Calculated properties

| Formula | Symmetry | System | Method | Relative coherence contribution to the lattice thermal conductivity at 300 K (BTE, r2SCAN, one element's mass changed) [%] | Four-phonon contribution to the total scattering rate of heat-carrying phonons at 300 K with one element's mass modified (BTE, r2SCAN) [%] | Λ50 at 300 K (phonon BTE, r2SCAN, mass of one element changed) [nm] |
|---|---|---|---|---|---|---|
| Ra₂WO₅ | #33 | temperature: 300, mass of: W, mass: 96.0 | Boltzmann equation in r2SCAN, with W's mass set to 96 | 24 | 7 | 10.8 |
| ZrSeS₂ | #6 | temperature: 300, mass of: Se, mass: 32.1 | Boltzmann equation in r2SCAN+rVV10, with Se's mass set to 32.1 | 4 | 15 | 13.7 |